- V2CTe2 [#164]: r2SCAN+rVV10 exfoliation energy per unit area 26.5 meV/Å², E_exfol/atom 48 meV atom⁻¹, monolayer density of states at the Fermi level 0.40 per eV per atom, single-layer work function Φ 4.46 eV, monolayer thickness t (top to bottom atomic plane) 5.88 Å
- C13H10CuN2O4 [P21]: r2SCAN+rVV10 exfoliation energy per unit area 13.3 meV/Å², E_exfol/atom 9 meV atom⁻¹, ionisation energy of the monolayer 5.07 eV, single-layer electron affinity 3.50 eV
- P2TeO6F2 [#147]: r2SCAN+rVV10 exfoliation energy per unit area 12.5 meV/Å², E_exfol/atom 26 meV atom⁻¹, ionisation energy of the monolayer 7.51 eV
- GeP2 (germanium diphosphide) [#55]: r2SCAN+rVV10 exfoliation energy per unit area 20.5 meV/Å², E_exfol/atom 60 meV atom⁻¹, ionisation energy of the monolayer 5.79 eV, single-layer electron affinity 4.21 eV
- PdAsTe4 [P2/m]: r2SCAN+rVV10 exfoliation energy per unit area 26.1 meV/Å², E_exfol/atom 115 meV atom⁻¹, exfoliation energy for a more favorable stacking order 32.0 meV/Å², monolayer density of states at the Fermi level 0.59 per eV per atom, single-layer work function Φ 5.00 eV
- PdB2S4O16 [P-1]: r2SCAN+rVV10 exfoliation energy per unit area 15.5 meV/Å², E_exfol/atom 37 meV atom⁻¹, ionisation energy of the monolayer 8.27 eV, single-layer electron affinity 5.96 eV
- NbOF3 (niobium oxide trifluoride) [#63]: r2SCAN+rVV10 exfoliation energy per unit area 26.5 meV/Å², E_exfol/atom 83 meV atom⁻¹, ionisation energy of the monolayer 10.12 eV, single-layer electron affinity 6.96 eV, monolayer thickness t (top to bottom atomic plane) 3.64 Å
- CuAsSe2 [#62]: r2SCAN+rVV10 exfoliation energy per unit area 36.1 meV/Å², E_exfol/atom 106 meV atom⁻¹, single-layer work function Φ 4.54 eV, monolayer thickness t (top to bottom atomic plane) 5.19 Å, bulk interlayer spacing 7.38 Å